DFT results

| formula | symmetry | method | result |
|---|---|---|---|
| ordered ZrIrSb0.5As0.5 | P-4m2 | r2SCAN | bulk modulus B 165 GPa |
| GeMo2O7 | C2/c | r2SCAN+rVV10 | density ρ 5.86 g/cc; energy relative to competing phases 55 meV atom⁻¹; cohesion energy 5.61 eV atom⁻¹; DOS(EF) 0.30 per eV per atom |
| Ni5Pd3 | P4/mmm | the RPA on a reaction (on r2SCAN's orbitals) | energy released on reaction with solid S (RPA) 0.97 eV per S atom |
| Sc4TiN5 | I4/mmm | r2SCAN+DMFT at 600 K with a fixed double counting, paramagnetic | DMFT bandgap Eg in the PM phase 0.0 eV; effective mass enhancement from dynamical mean-field theory 1.12; maximum root-mean-square z component of the instantaneous local moment in DMFT 1.40 μB; largest long-lived local moment of the paramagnet along a single axis from dynamical mean-field theory 0.10 μB |